{"formula": "BaGa2GeS6", "sg": "P1", "xc": "r2SCAN meta-GGA", "electronic permittivity": 5.29, "ionic permittivity": 7.79, "refractive index": 2.30, "birefringence": 0.072, "reflectance below the gap": 0.155, "electronic polarisability [Å³ per formula unit]": 33.2}
{"formula": "Fe3Al2B2", "sg": "Cmmm", "xc": "r2SCAN meta-GGA", "highest mode slope [cm-1/GPa]": 4.7, "highest mode Gruneisen parameter": 0.89, "least Gruneisen parameter of modes from 50 cm-1": 0.78, "bulk modulus [GPa]": 169}
{"formula": "ZnNi4O8", "sg": "R-3m", "xc": "r2SCAN+U", "mean phonon frequency [cm-1]": 425, "Debye temperature of the mean phonon frequency [K]": 815, "widest phonon gap [cm-1]": 0, "zero point energy [meV/atom]": 79.0, "isochoric specific heat at 298 K [J/(g K)]": 0.529}
{"formula": "Ba4Hf3S10", "sg": "I4/mmm", "case": "electron transport", "xc": "r2SCAN with spin–orbit coupling", "remark": "The undoped crystal's own electrons and holes change the coefficient by 10 μV/K or more up to 10¹⁸ per cm³ at 900 K, and the second set's often at heavier doping and lower temperature too. Those values hang on the gap, and on giving electrons and holes the same relaxation time. r2SCAN usually makes a gap too narrow. HSE06 gives these bands a gap of 1.43 eV", "Seebeck coefficient at 300 K (doping 1e+18 per cm³) [μV/K]": -431, "Seebeck coefficient at 300 K (doping 1e+19 per cm³) [μV/K]": -236, "Seebeck coefficient at 300 K (doping 1e+20 per cm³) [μV/K]": -65}